## WCu2Te4 (space group I-42m)
r²SCAN+rVV10 results
ΔEf: -0.06 eV per atom

## AlZr2Sb3 (space group P-4m2)
r²SCAN+rVV10 results
ΔEf: -0.67 eV per atom

## TbLiCl4 (space group I41/a)
r²SCAN+rVV10 results
ΔEf: -2.51 eV per atom

## Sr3SbBO3 (space group P63/mmc)
r²SCAN+rVV10 results
ΔEf: -2.62 eV per atom